## Ag2 Al1 O4 [I41/a, tetragonal]
MACE-MPA-0 (machine-learned potential) results
energy of formation: -1.00 eV per atom